DFT results

Formula, Symmetry, Method, Remark, Result
Fe2NiRu, Fm-3m, DFT (r2SCAN), -, largest atomic magnetic moment 3.22 Bohr magnetons; magnetic polarization J 0.00 T; Fermi-level spin polarization magnitude 0.00 %; magnetic energy difference ΔE = E_other − EFM (lowest-energy other order) -20 meV per magnetic atom
Cs3Mo2O8, C2/c, r2SCAN+U, the magnetic order is undecided, largest atomic magnetic moment 0.42 Bohr magnetons; magnetic polarization J 0.04 T; magnetic energy difference ΔE = E_other − EFM (lowest-energy other order) 0.0 meV per magnetic atom
Ta2WCo2Au2, #139, DFT (r2SCAN), -, largest atomic magnetic moment 1.59 Bohr magnetons; magnetic polarization J 0.00 T; Fermi-level spin polarization magnitude 0.00 %; magnetic energy difference ΔE = E_other − EFM (lowest-energy other order) -34 meV per magnetic atom
CuMg4O5, #12, r2SCAN+U, -, largest atomic magnetic moment 0.67 Bohr magnetons; magnetic polarization J 0.00 T; magnetic energy difference ΔE = E_other − EFM (lowest-energy other order) -34 meV per magnetic atom